vanadium disilicide (P6_222, no. 180), migration of the boron interstitial, rate-limiting transition state for 3D diffusion, B with 3 Si and 3 V neighbors | r²SCAN | net Bader charge of boron: -1.40 e | volume of the B atom's Bader basin: 10.3 Å3
h-BN (P63/mmc), Al on B's site next to O on N's site, at the measured lattice, charge -1, atom: B with 2 N at 1.42 to 1.44 Å and 1 O at 1.43 Å, 1.4 Å from the defect | r²SCAN | B Bader charge q (ground state): 2.25 e | Bader charge difference Δq of B (defective minus pristine crystal): 0.03 e